α-cristobalite SiO2(101) with 4.9 single silanols per nm², etch step (*O)SiF3 + HCOOH(g) → *OH + SiF3(OCHO)(g) (HCOOH breaking the last Si-O back bond; once the site has reacted with 2 HF), 1.63 nm² cell
functional: HSE06-D3(BJ)//r2SCAN+rVV10 with a ωB97M-V cluster correction
remark: r2SCAN+rVV10 missed its lab check on barriers; a higher saddle may lie on the way; the saddle covers only a later part of the step; the saddle may be that of another motion
ΔE‡ relative to the adsorbed reactants: 1.06 eV
TS energy relative to isolated reactants: 0.35 eV
overall activation barrier including desorption (largest uphill energy difference from any state to a later one): 1.30 eV